First-principles data

Task: estimate the DFT-PBEsol result for HfN₅Ti₂V₂ (R3m, No. 160).
Answer: average volume per atom 9.4 Å3/atom